* HF2⁻-induced splitting of the Si–Si linkage in SiH2F-SiH3 (a molecular model of silicon) in water with NH4⁺ present, 3 additional explicit water molecules, 1 M preassociated etchant, associative pathway: r2SCAN-D4/SMD//B3LYP-D4 (remark: this method missed its lab check) activation free energy at 25 °C (largest rise from the reactants or any earlier minimum) 71.7 kJ/mol, log10 of the pseudo-first-order Eyring rate constant per bond in s⁻¹ at 25 °C and 1 mol/L preassociated etchant 0.2